Simulation summary

* Se vacancy decorated with O near the amorphous Al2O3/monolayer WSe2 interface, defect depth 1.6 Å from interface 1, host monolayer WSe2: r2SCAN+rVV10 (remark: one site in one model; a metastable level in HSE06; includes a wider rearrangement of the stack; an unsure charge correction; the same calculation in HSE06 missed its lab check) -1/-2 transition energy above the valence-band top of single-layer WSe2 1.08 eV
* interstitial H near the interface of amorphous HfO2 on monolayer WSe2, 0.3 Å into the monolayer WSe2 from interface 1, bonded to 1 O at charge +1, bonded to 1 Hf at charge -1: HISS (remark: one site in one model; the same calculation in HSE06 missed its lab check) +1/-1 transition energy above the valence-band top of single-layer WSe2 1.71 eV